DFT results

1. amorphous Hf2Si2O5N2, reaction Hf-N + H2O → Hf-OH + H-N of one molecule with one Hf-N bond, at one 2.01 Å bond picked for a low transition state, with the attacked Hf bonded to 3 O and 2 N, and the leaving N to 4 Hf at angles of 96°, 103° and 151° to the bond, in the product: r²SCAN+rVV10 (remark: a learned potential made the glass; other bonds change too; the attacked bond doesn't fully break) Bader atomic charge Q of the attacked hafnium centre 2.52 e, Bader charge of the leaving nitrogen -1.62 e, net Bader charge on the reacting molecule's O -1.30 e, Bader charge q(H) of the transferred atom 0.38 e
2. SiBr2Cl/MoSi2(10-11) (hexagonal phase, Si termination): r²SCAN+rVV10//rev-vdW-DF2 (remark: the same calculation in rev-vdW-DF2 missed its lab check; the surface itself rearranges) formation energy w.r.t. HCl(g) + SiH4(g) + HBr(g) + H2(g) -3.30 eV
3. a-InGaZnO (In:Ga:Zn = 2:2:1), Ga atom (bonded to 4 O at 1.85 to 1.90 Å) (the higher in coupling of 2 such), melt-quench model no. 7, without defects: r²SCAN with semicore states (remark: such values missed their lab check; a learned potential made the glass) C_Q(⁷¹Ga) 14.3 MHz
4. interstitial F in amorphous In-Ga-Zn-O with an In:Ga:Zn atomic ratio of 2:1:2, fluoride site at q = -1, bond lengths F–Zn 1.95 Å and F–In 2.09 Å, E_F at the CBM, referenced to ½F2: HISS (remark: a learned potential made the glass; not checked against measurements; one site in one model) formation energy of the defect in the -1 charge state -3.23 eV
5. substrate-free ZrO2 film with a thickness of 8 cation layers, cut parallel to the (010) plane of the polar Pca21 crystal, c-axis polarization, substitution of 2 F for one O on both sides of the slab (2 per side, cell area 27 Å²): one-shot HSE06 on r²SCAN+rVV10 orbitals and geometries (remark: this method missed its lab check; the k-mesh can miss a band edge) E_vac − E_VBM(bulk) averaged over both surfaces 8.63 eV
6. a-InGaZnO (In:Ga:Zn = 4:2:3), O atom (neighbours Ga at 1.81 Å (which has 4 O), Zn at 1.92 Å (4 O), In at 2.23 Å (5 O); 3.45 Å from the defect) at an O vacancy (charge 0; the missing O was bonded to 2 In and 2 Zn; nearest metals In at 1.7 Å, In at 2.2 Å, Zn at 2.2 Å, Zn at 2.6 Å and In at 3.4 Å), spectral broadening 1 eV, measured ZnO peak used as the energy calibration standard: r²SCAN with half a core hole (remark: such values missed their lab check; a learned potential made the glass) O K-edge onset energy (σ = 0.25 Mb) 531.48 eV, O K-edge XAS centroid (528–548 eV) 538.76 eV, 1st peak energy in O K-XANES (of 3 peaks) 536.1 eV, photon energy of O K-edge absorption peak 2 of 3 542.8 eV, E_peak (O K-edge absorption, peak 3 of 3) 545.7 eV
7. 3C-SiC:Ga (F-43m, [Ga] = 3.0×10²¹ cm⁻³, 6.25% of C sites), neutral impurities periodically arranged on sites of -43m symmetry, cell dimensions from r2SCAN for the undoped crystal: DFT-r2SCAN (remark: not checked against measurements; the moment in the relaxation may come from a coarse k-mesh) net magnetic moment per dopant 0.36 μ_B
8. elementary step cyclo[CCHCHCH(O)CHCH]* + O* -> cyclo[CCCHCH(O)CHCH]* + OH* on the Ru(10-15) surface: harmonic transition-state theory on optB88-vdW//rev-vdW-DF2 (remark: the same calculation in rev-vdW-DF2 missed its lab check on barriers) log10(k_f/s⁻¹) at 200 °C, per site at unit coverages -2.8, log10(k_f/s⁻¹) at 300 °C, per site at unit coverages 0.1, log10(k_f/s⁻¹) at 400 °C, per site at unit coverages 2.1, log10 of the backward rate constant in site⁻¹ s⁻¹ at 300 °C and unit coverages 2.8
9. the reaction NHN* → NH* + N* on Ni(111): r²SCAN+rVV10//rev-vdW-DF2 (remark: the same calculation in rev-vdW-DF2 missed its lab check) forward activation barrier from the adsorbed reactant 0.51 eV
10. wurtzite GaN with La on 16.7% of the cation sites, (0001) film at 0% biaxial strain, one quasi-random Ga40La8N48 cell: DFT (LDA) (remark: not checked against measurements) static dielectric constant perpendicular to c at fixed strain 13.08, c-axis static dielectric constant, strain-clamped 14.87
11. antimonselite (Sb2Se3), point defect C_Sb, at the 4c position, 5 × Se at ⟨d⟩ = 2.84 Å: DFT-HSE06 (remark: not checked against measurements) ZPL (h⁺ capture at q = -1) 1.29 eV
12. amorphous Ga-Zn mixed oxide with a molar Ga-to-Zn ratio of 2:1, O atom (bonded to 2 Ga and 1 Zn; 3.31 Å from the defect) at an O vacancy holding one H (charge +1; as H on metal; the missing O was bonded to 3 Ga; nearest metals Ga at 1.8 Å, Ga at 2.0 Å, Ga at 2.3 Å, Ga at 3.3 Å and Zn at 3.4 Å): LAK on r²SCAN geometries (remark: such values missed their lab check; a learned potential made the glass) ¹⁷O quadrupole coupling C_Q (eQV_zz/h) 4.85 MHz
13. β-Si3N4(0001) with 6.0 Si-H and 6.0 NH per nm², band of the Si-H stretch of SiH bonded to three N (9 modes per cell), 1.5 nm² per periodic cell: rev-vdW-DF2 (remark: such values missed their lab check in r2SCAN+rVV10) intensity-weighted harmonic frequency ΣI_iω_i/ΣI_i 2152 cm⁻¹
14. 3-atom iridium cluster supported on α-cristobalite SiO2(101) with Si-H groups at a coverage of 4.9 nm⁻², lowest-energy isomer located, incl. any surface reaction: DFT-PBEsol (remark: the same calculation in r2SCAN+rVV10 missed its lab check; may include a change of the surface itself; it reacts with the surface, and a lower structure may well be missing) island binding energy per atom with respect to well-separated adatoms (> 0 if bound) 1.76 eV
15. gaseous HfCpH2, name: (cyclopentadienyl)dihydridohafnium: ωB97M-V//ωB97X-D3(BJ) (remark: not checked against measurements; a ground state's spin is unsure) electron affinity (adiabatic) 0.37 eV, negative-ion vertical detachment energy 0.48 eV
16. W(110), with half a layer of O in threefold hollows (2×1), tetrakis(dimethylamido)hafnium adsorbed, 1.13 nm² cell: optB88-vdW//r²SCAN+rVV10 (remark: not checked against measurements; the adsorbed molecule has a nearly broken bond) adsorption energy for molecular (undissociated) adsorption, negative if favourable -2.71 eV